Calculated properties

compound	symmetry	case	functional	remark	result
inverse spinel magnesium orthostannate	Imma, #74	Al replacing Sn (Al_Sn), sublattice concentration 1/4	GGA-PBE	-	cell spin magnetic moment 1 Bohr magnetons; max. atomic spin moment ms 0.201 Bohr magnetons
Ta3Al3N8	Pm, #6	neutral vacant Al site (Va_Al) (site 3 of 3), 42-atom simulation cell	GGA-PBEsol	-	cell spin magnetic moment 3 Bohr magnetons; max. atomic spin moment ms 0.489 Bohr magnetons
LiH2N	C2, #5	neutral vacant Li site (Va_Li) (4-fold site), 32-atom simulation cell	revPBE	-	cell spin magnetic moment 1 Bohr magnetons; max. atomic spin moment ms 0.203 Bohr magnetons
NbTaO5	Pm, #6	Zr replacing Ta (Zr_Ta), sublattice concentration 1/4	GGA-PBEsol	doubtful	cell spin magnetic moment 0.311 Bohr magnetons; max. atomic spin moment ms 0.028 Bohr magnetons
magnesium oxide	I4/mmm, #139	P replacing O (P_O), -1.2% biaxial strain in the (001) plane, 1/16 doping	GGA-PBE	-	cell spin magnetic moment 1 Bohr magnetons; max. atomic spin moment ms 0.299 Bohr magnetons
aluminum nitride	-	neutral vacant Al site (Va_Al) in a sheet, 32-atom simulation cell	PBE+D3(BJ)	-	cell spin magnetic moment 3 Bohr magnetons; max. atomic spin moment ms 0.942 Bohr magnetons
sulfur	P3_221, #154	substitutional Bi dopant (Bi_S), sublattice concentration 1/27	r²SCAN	-	cell spin magnetic moment 1 Bohr magnetons; max. atomic spin moment ms 0.394 Bohr magnetons
corundum-type indium oxide	-	Zn replacing In (Zn_In), sublattice concentration 1/12	GGA-PBEsol	-	cell spin magnetic moment 1 Bohr magnetons; max. atomic spin moment ms 0.125 Bohr magnetons
ordered Ga0.75Al0.25P	Pmm2, #25	neutral vacant Ga site (Va_Ga) (site 2 of 2), 32-atom simulation cell	GGA-PBE	doubtful: the moment doesn't fit the electron count, so bands are partly filled on this k-mesh	cell spin magnetic moment 1.861 Bohr magnetons; max. atomic spin moment ms 0.136 Bohr magnetons
HfGe2SiO8	Pmmm, #47	Ga replacing Ge (Ga_Ge) (site 1 of 2), sublattice concentration 1/6	DFT-LDA	doubtful	cell spin magnetic moment 0.000 Bohr magnetons; max. atomic spin moment ms 0.000 Bohr magnetons
Al5GaN6	P31m	C substituting for N (site 2 of 3), 16.7% C	GGA-PBEsol	-	cell spin magnetic moment 1 Bohr magnetons; max. atomic spin moment ms 0.515 Bohr magnetons
Al2BiLuO6	R3, #146	Sn replacing Bi (Sn_Bi), sublattice concentration 1/4	GGA-PBE	-	cell spin magnetic moment 0.999 Bohr magnetons; max. atomic spin moment ms 0.341 Bohr magnetons
VNb2N3	Pmn2_1, #31	neutral vacant Nb site (Va_Nb) (site 1 of 2), 24-atom simulation cell	r²SCAN	doubtful: the moment doesn't fit the electron count, so bands are partly filled on this k-mesh	cell spin magnetic moment 1.125 Bohr magnetons; max. atomic spin moment ms 0.679 Bohr magnetons
Hf2N2O	C2/m, #12	neutral vacant Hf site (Va_Hf) (next to 4 N and 3 O), 30-atom simulation cell	PW91	-	cell spin magnetic moment 2 Bohr magnetons; max. atomic spin moment ms 0.445 Bohr magnetons
germanium nitride	I-43d, #220	Sb replacing Ge (Sb_Ge), sublattice concentration 1/12	RPBE	doubtful	cell spin magnetic moment 0.481 Bohr magnetons; max. atomic spin moment ms 0.058 Bohr magnetons
MoSTe	P-3m1	neutral Te-on-Mo antisite, under +3% of biaxial strain in the (0001) plane (on the ordered crystal's own axes), 24-atom cell	GGA-PBE	doubtful	cell spin magnetic moment 0.016 Bohr magnetons
magnesium fluoride	P3_121, #152	O replacing F (O_F), with 16.7% oxygen	r²SCAN	-	cell spin magnetic moment 1 Bohr magnetons; max. atomic spin moment ms 0.748 Bohr magnetons
ordered Ge1.5Si1.5N4	Imm2, #44	C replacing N (C_N) (site 4 of 4), sublattice concentration 1/16	GGA-PBE	doubtful	cell spin magnetic moment 0.500 Bohr magnetons; max. atomic spin moment ms 0.078 Bohr magnetons
ordered Sn0.5Si0.5O2	Cmmm, #65	neutral vacant Sn site (Va_Sn), biaxially strained by +1.5% in the (001) plane (tetragonal {001}), cell of 24 atoms	r²SCAN	doubtful: the moment doesn't fit the electron count, so bands are partly filled on this k-mesh	cell spin magnetic moment 1.888 Bohr magnetons; max. atomic spin moment ms 0.246 Bohr magnetons
monoclinic HfO2	P21/c	Nb substituting for Hf, 12.5% Nb	r2SCAN+rVV10	-	cell spin magnetic moment 1 Bohr magnetons; max. atomic spin moment ms 0.823 Bohr magnetons
octalithium stannate	R-3, #148	Pb replacing Li (Pb_Li) (3-fold site), with 12.5% lead	WC	doubtful: the moment doesn't fit the electron count, so bands are partly filled on this k-mesh	cell spin magnetic moment 0.634 Bohr magnetons; max. atomic spin moment ms 0.145 Bohr magnetons
Bi2Sb2SeSTe4	-	neutral Te vacancy (site 2 of 4) in a sheet, 20-atom cell	r2SCAN+D3(BJ)	doubtful	cell spin magnetic moment 0.222 Bohr magnetons; max. atomic spin moment ms 0.051 Bohr magnetons
CoLi6Cl8	I4/mmm, #139	Zn replacing Li (Zn_Li), sublattice concentration 1/12	GGA-PBEsol	-	cell spin magnetic moment 5 Bohr magnetons; max. atomic spin moment ms 2.187 Bohr magnetons
Ba2ZrTiO6	Cm	neutral O vacancy (next to 2 Zr), 30-atom cell	r²SCAN	doubtful: the moment doesn't fit the electron count, so bands are partly filled on this k-mesh	cell spin magnetic moment 1.776 Bohr magnetons; max. atomic spin moment ms 0.148 Bohr magnetons
double perovskite Ba2MgWO6	Fm-3m	Cu substituting for Mg, 1 in 4	GGA-PBEsol	-	cell spin magnetic moment 0.999 Bohr magnetons; max. atomic spin moment ms 0.606 Bohr magnetons
ZnSiN2	P3m1	neutral Zn vacancy, under -0.75% of biaxial strain in the (0001) plane (on the ordered crystal's own axes), 36-atom cell	DFT-LDA	doubtful	cell spin magnetic moment 0.187 Bohr magnetons; max. atomic spin moment ms 0.057 Bohr magnetons
ordered AlSe0.75S0.25	P3m1, #156	Cd replacing Al (Cd_Al) (site 2 of 4), +3% biaxial strain in the (0001) plane, 1/16 doping	DFT-LDA	doubtful	cell spin magnetic moment 0.430 Bohr magnetons; max. atomic spin moment ms 0.097 Bohr magnetons
Fe2BaS4	P6_3, #173	Ni replacing Fe (Ni_Fe), sublattice concentration 1/8	GGA-PBEsol	-	cell spin magnetic moment 2.002 Bohr magnetons; max. atomic spin moment ms 2.648 Bohr magnetons
ZnMg2O3	P-6m2, #187	Cu replacing Mg (Cu_Mg) (site 2 of 3), with 8.33% copper	DFT-LDA	doubtful	cell spin magnetic moment 0.000 Bohr magnetons; max. atomic spin moment ms 0.000 Bohr magnetons
ordered Hf0.5Ti0.5O2	Cm, #8	Nb replacing Ti (Nb_Ti) (6-fold site), sublattice concentration 1/8	r²SCAN	-	cell spin magnetic moment 1 Bohr magnetons; max. atomic spin moment ms 0.159 Bohr magnetons
HfTi3O8	C222	P substituting for O (site 1 of 3), 1 in 24	GGA-PBEsol	-	cell spin magnetic moment 1 Bohr magnetons; max. atomic spin moment ms 0.295 Bohr magnetons
Hf3TiO8	Fmm2	La substituting for Hf (4-fold site), 1 in 6	GGA-PBEsol	-	cell spin magnetic moment 0.986 Bohr magnetons; max. atomic spin moment ms 0.114 Bohr magnetons